According to r2SCAN meta-GGA, a (0 0 1)-oriented surface of scandium tantalum oxide ScTaO4 in P21, no. 4 (15.4 Å thin film) has a surface energy of 1.94 J m-2.
According to r2SCAN meta-GGA, the (001) surface of La2Ni3Si2 in C2/m (11.9 Å film) has a surface energy of 1.42 J m-2.
According to r2SCAN+D3(BJ), a (1 1 0)-oriented surface of bismuth titanium oxide Bi2Ti2O7 in C2/m, no. 12 (5.6 Å thin film) has a surface energy of 0.89 J m-2.
At the EAM (force field) level, a (1 0 0)-oriented surface of Au13Cu2 intermetallic in P-1, no. 2 (9.9 Å thin film) shows a surface energy of 1.52 J m-2.
According to PET-OMat-S (machine-learned potential), the (101) surface of Ca9In4 in I4/m (14.7 Å film) has a surface energy of 0.52 J m-2.
According to PET-OMat-S (machine-learned potential), a (0 0 1)-oriented surface of CoNi2 intermetallic in I41/amd, no. 141 (20.7 Å thin film) has a surface energy of 2.62 J m-2.
According to HISS, the (010) surface of W7Ag in Cmmm (8.9 Å film) (remark: doubtful: it includes the strain energy of another functional's geometry) has a surface energy of 3.45 J m-2.
According to r2SCAN meta-GGA, a (11-20)-oriented surface of ordered Hg0.75Zn0.25Se0.5Te0.5 in R3m, no. 160 (6.6 Å thin film) has a surface energy of 0.16 J m-2.